Simulation summary

adsorbate-free Rh (111) facet, surface Rh atom (bonded to 9 Rh, and to C and Si of the adsorbate; 0.3 Å above the adsorbate-free surface's top heavy atom) beside reacted SiMe3Cl (split into C2H6Si (on Rh), CH3 (on Rh) and Cl (on Rh)), adsorbed at a surface density of 1.01 × 10¹⁴ per cm²
functional: r2SCAN+rVV10
remark: other products may be lower
shortest Rh–Rh bond: 2.62 Å
largest bond length d(Rh–Rh): 2.88 Å
Rh–C bond length to the adsorbate: 2.12 Å
Rh–Si bond length to the adsorbate: 2.36 Å